Compound, Case, Theory, "min. nonbonded d(Hf···H), Hf in adsorbate, H in surface [Å]", Largest change in Hf–C bond distance upon adsorption [Å]
HfCp2Me2 adsorbed on β-Si3N4(0001) with 6.0 NH2 and 6.0 NH per nm², "coverage 0.67 per nm², intact", r2SCAN+rVV10, 3.23, 0.018